DFT results

Calculations on a neutral Rb vacancy defect in rubidium lithium titanium chloride Rb<sub>2</sub>LiTiCl<sub>6</sub> (space group No. 164) (30 atoms/cell) with GGA-PBEsol yield a cell spin magnetic moment of 2 μ_B and a maximum site-projected spin moment of 0.559 μ_B.
With DD-RSH-CAM, we obtain for a Pb-on-Na substitution (site 1 of 2) in sodium lithium neptunium oxide Na<sub>2</sub>Li<sub>2</sub>NpO<sub>5</sub> (space group No. 8) (on 1 of 8 sublattice sites) a cell spin magnetic moment of 5 μ_B and a maximum site-projected spin moment of 2.202 μ_B.
With GGA-PBEsol, we obtain for a Ba-on-Na substitution in sodium lanthanum osmium hydride NaLaOsH<sub>6</sub> (space group No. 216) (on 1 of 8 sublattice sites) (remark: doubtful: the moment doesn't fit the electron count, so bands are partly filled on this k-mesh) a cell spin magnetic moment of 0.775 μ_B and a maximum site-projected spin moment of 0.025 μ_B.
With r2SCAN+SOC, we obtain for Mo substituting for Ta in wolframite-type ScTaO4 (space group P2/c) (1 in 4) a cell spin magnetic moment of 0.997 μ_B, a maximum site-projected spin moment of 0.807 μ_B and a maximum on-site orbital magnetic moment (absolute value) of 0.050 μ_B.
Calculations on a Si-on-P substitution in AlHPRb (space group No. 186) (on 1 of 18 sublattice sites) with DFT-LDA yield a cell spin magnetic moment of 1 μ_B and a maximum site-projected spin moment of 0.763 μ_B.
With TM, we obtain for Ta substituting for Np in NpO2 (space group Fm-3m) (1 in 8) a cell spin magnetic moment of 22 μ_B and a maximum site-projected spin moment of 3.264 μ_B.
Calculations on Al substituting for Mo in a sheet of MoTe2 (25% Al) with DFT-LDA yield a cell spin magnetic moment of 1 μ_B and a maximum site-projected spin moment of 0.255 μ_B.
With DFT-LDA, we obtain for a neutral Al vacancy defect in sodium aluminum arsenide Na<sub>3</sub>AlAs<sub>2</sub> (space group No. 72) (48 atoms/cell) (remark: doubtful: the moment doesn't fit the electron count, so bands are partly filled on this k-mesh) a cell spin magnetic moment of 1.587 μ_B and a maximum site-projected spin moment of 0.135 μ_B.
With GGA-PBEsol, we obtain for W substituting for Ca in scheelite-type CaMoO4 (space group I41/a) (1 in 4) (remark: doubtful: it relaxed to a cell whose proportions differ from the given one's by over 8%) a cell spin magnetic moment of 1.405 μ_B and a maximum site-projected spin moment of 0.699 μ_B.
With r²SCAN, we obtain for a neutral Mn interstitial in Mn2Cl2BrI (space group Cm) (24-atom cell) (remark: doubtful: the moment doesn't fit the electron count, so bands are partly filled on this k-mesh) a cell spin magnetic moment of 4.171 μ_B and a maximum site-projected spin moment of 4.497 μ_B.
With HSE, we obtain for Bi substituting for S in In2S3 (space group R-3c) (1 in 18) a cell spin magnetic moment of 1 μ_B and a maximum site-projected spin moment of 0.238 μ_B.
Calculations on a neutral Cl interstitial in CsMnBiCl6 (space group P312) (27-atom cell) with GGA-PBEsol yield a cell spin magnetic moment of 14 μ_B and a maximum site-projected spin moment of 4.408 μ_B.